Simulation summary

HSE06 on r²SCAN geometries run on amorphous ternary oxide containing indium and gallium in a mole ratio of 1 to 1, In atom (bonded to 5 O; 3.40 Å from the defect) at an O vacancy (charge 0; the missing O was bonded to 2 In and 2 Ga; nearest metals In at 2.0 Å, Ga at 2.0 Å, Ga at 2.4 Å, In at 2.9 Å and In at 3.4 Å) (remark: such values missed their lab check, which had only other elements; a learned potential made the glass) finished: ¹¹⁵In NMR quadrupolar coupling parameter C_Q = -111 MHz
LAK on r²SCAN geometries run on In2O3 (amorphous), In atom (with a share of the trapped electrons; neighbours O at 2.11, 2.23, 2.23, 2.28 and 2.42 Å; nearest metal In at 3.22 Å; 1.95 Å from the defect) at an O vacancy (charge 0; the missing O was bonded to 4 In; nearest metals In at 1.8 Å, In at 1.9 Å, In at 2.2 Å, In at 2.9 Å and In at 3.5 Å) (remark: such values missed their lab check, which had only other elements; a learned potential made the glass; it may ionize in a larger cell) finished: ¹¹⁵In NMR quadrupolar coupling parameter C_Q = 78 MHz, quadrupolar asymmetry = 0.35
LAK on r²SCAN geometries run on amorphous ternary oxide containing indium and zinc in a mole ratio of 2 to 1, In atom (bonded to 6 O at 2.07 to 2.27 Å), defect-free, quenched sample 5 (remark: such values missed their lab check, which had only other elements; a learned potential made the glass) finished: ¹¹⁵In NMR quadrupolar coupling parameter C_Q = -226 MHz
LAK on r²SCAN geometries run on amorphous In-Ga-Zn oxide (In:Ga:Zn = 10:1:1), In atom (bonded to 6 O at 2.12 to 2.43 Å), defect-free, quenched sample 5 (remark: such values missed their lab check, which had only other elements; a learned potential made the glass; the sign means little, as η is near 1) finished: ¹¹⁵In NMR quadrupolar coupling parameter C_Q = -198 MHz
r2SCAN meta-GGA run on amorphous phase of In-Ga-Zn-O with 3:2:1 cation stoichiometry, In atom (bonded to 5 O; to 6 O without the defect; 2.17 Å from the defect) at an O vacancy (charge 0; the missing O was bonded to 2 In, 1 Ga and 1 Zn; nearest metals Zn at 1.5 Å, Ga at 1.7 Å, In at 2.2 Å, In at 2.7 Å and In at 3.2 Å) (remark: such values missed their lab check, which had only other elements; a learned potential made the glass) finished: ¹¹⁵In NMR quadrupolar coupling parameter C_Q = 217 MHz, quadrupolar asymmetry = 0.26
LAK on r²SCAN geometries run on amorphous phase of In-Ga-Zn-O with 2:3:1 cation stoichiometry, In atom (with a share of the trapped electrons; neighbours O at 2.17, 2.18, 2.19 and 2.20 Å; nearest metal Ga at 2.63 Å; 1.56 Å from the defect) at an O vacancy (charge 0; the missing O was bonded to 1 In, 2 Ga and 1 Zn; nearest metals In at 1.6 Å, Ga at 1.7 Å, Ga at 2.3 Å, Zn at 2.8 Å and Ga at 3.4 Å) (remark: such values missed their lab check, which had only other elements; a learned potential made the glass; the sign means little, as η is near 1) finished: ¹¹⁵In NMR quadrupolar coupling parameter C_Q = -213 MHz, quadrupolar asymmetry = 0.94
r2SCAN meta-GGA run on amorphous InGaZnO4 of low density (5.53 g/cm³), In atom (bonded to 6 O; 3.75 Å from the defect) at an O vacancy with one H 2.7 Å away (charge -1; as H on metal; the missing O was bonded to 2 In and 1 Zn; the metals nearest to the vacant site are Zn at 1.7 Å, In at 1.7 Å, In at 2.3 Å, Zn at 3.2 Å and In at 3.3 Å) (remark: such values missed their lab check, which had only other elements; a learned potential made the glass; metals trap two of the electrons, and in HSE06 such forms are almost never as stable as charge +1) finished: ¹¹⁵In NMR quadrupolar coupling parameter C_Q = 224 MHz, quadrupolar asymmetry = 0.76
r2SCAN meta-GGA run on amorphous In-Ga-Zn oxide (In:Ga:Zn = 5:1:3), In atom (bonded to 5 O; to 6 O without the defect; 2.66 Å from the defect) at interstitial H (charge -1; as a hydroxyl; nearest metals In at 2.5 Å, In at 2.5 Å, Zn at 2.5 Å, In at 2.6 Å and In at 2.7 Å) (remark: such values missed their lab check, which had only other elements; a learned potential made the glass; it may ionize in a larger cell; metals trap two of the electrons, and in HSE06 such forms are almost never as stable as charge +1; includes a lasting rearrangement of the glass) finished: ¹¹⁵In NMR quadrupolar coupling parameter C_Q = -158 MHz, quadrupolar asymmetry = 0.70
HSE06 on r²SCAN geometries run on amorphous phase of In-Ga-Zn-O with 3:1:2 cation stoichiometry, In atom (bonded to 6 O; 3.95 Å from the defect) at interstitial H (charge -1; as a hydroxyl; nearest metals Ga at 2.3 Å, In at 2.6 Å, In at 2.8 Å, In at 2.8 Å and Ga at 3.0 Å) (remark: such values missed their lab check, which had only other elements; a learned potential made the glass; it may ionize in a larger cell; metals trap two of the electrons, and in HSE06 such forms are almost never as stable as charge +1) finished: ¹¹⁵In NMR quadrupolar coupling parameter C_Q = -96 MHz
LAK on r²SCAN geometries run on amorphous phase of In-Ga-Zn-O with 2:1:1 cation stoichiometry, In atom (bonded to 6 O at 2.14 to 2.33 Å), defect-free, quenched sample 8 (remark: such values missed their lab check, which had only other elements; a learned potential made the glass) finished: ¹¹⁵In NMR quadrupolar coupling parameter C_Q = 209 MHz
r2SCAN meta-GGA run on amorphous phase of In-Ga-Zn-O with 2:1:3 cation stoichiometry, In atom (with a share of the trapped electrons; neighbours O at 2.08, 2.12 and 2.31 Å; nearest metal Zn at 2.61 Å; 1.79 Å from the defect) at an O vacancy holding one H (charge -1; as H on metal; the missing O was bonded to 2 In and 2 Zn; nearest metals Zn at 1.7 Å, In at 1.8 Å, Zn at 2.0 Å, In at 2.4 Å and In at 3.5 Å) (remark: such values missed their lab check, which had only other elements; a learned potential made the glass; it may ionize in a larger cell; metals trap two of the electrons, and in HSE06 such forms are almost never as stable as charge +1) finished: ¹¹⁵In NMR quadrupolar coupling parameter C_Q = -435 MHz, quadrupolar asymmetry = 0.61
r²SCAN with semicore states run on amorphous ternary oxide containing indium and gallium in a mole ratio of 2 to 1, In atom (bonded to 6 O at 2.16 to 2.24 Å), defect-free, quenched sample 3 (remark: such values missed their lab check, which had only other elements; a learned potential made the glass) finished: ¹¹⁵In NMR quadrupolar coupling parameter C_Q = -85 MHz
LAK on r²SCAN geometries run on amorphous ternary oxide containing indium and gallium in a mole ratio of 3 to 1, In atom (bonded to 5 O and 1 H; to 6 O without the defect; 2.03 Å from the defect) at an O vacancy holding one H (charge -1; as H on metal; the missing O was bonded to 3 In and 1 Ga; nearest metals In at 1.9 Å, In at 2.0 Å, Ga at 2.1 Å, In at 2.7 Å and Ga at 3.7 Å) (remark: such values missed their lab check, which had only other elements; a learned potential made the glass; it may ionize in a larger cell; metals trap two of the electrons, and in HSE06 such forms are almost never as stable as charge +1) finished: ¹¹⁵In NMR quadrupolar coupling parameter C_Q = -264 MHz
LAK on r²SCAN geometries run on amorphous ternary oxide containing indium and zinc in a mole ratio of 5 to 1, In atom (bonded to 4 O and 1 H; to 5 O without the defect; 2.00 Å from the defect) at an O vacancy holding one H (charge +1; as H on metal; the missing O was bonded to 2 In and 1 Zn; nearest metals Zn at 1.9 Å, In at 2.2 Å, In at 2.5 Å, Zn at 3.2 Å and In at 3.2 Å) (remark: such values missed their lab check, which had only other elements; a learned potential made the glass) finished: ¹¹⁵In NMR quadrupolar coupling parameter C_Q = -200 MHz
HSE06 on r²SCAN geometries run on amorphous ternary oxide containing indium and zinc in a mole ratio of 1 to 2, In atom (bonded to 5 O and 1 H; to 5 O without the defect; 2.24 Å from the defect) at interstitial H (charge -1; as H on metal; nearest metals In at 1.9 Å, Zn at 2.0 Å, In at 2.2 Å, In at 3.2 Å and In at 3.2 Å) (remark: such values missed their lab check, which had only other elements; a learned potential made the glass; usually not the lowest form at this charge) finished: ¹¹⁵In NMR quadrupolar coupling parameter C_Q = -243 MHz
LAK on r²SCAN geometries run on amorphous phase of In-Ga-Zn-O with 1:2:1 cation stoichiometry, In atom (bonded to 6 O at 2.13 to 2.34 Å), defect-free, quenched sample 6 (remark: such values missed their lab check, which had only other elements; a learned potential made the glass) finished: ¹¹⁵In NMR quadrupolar coupling parameter C_Q = 160 MHz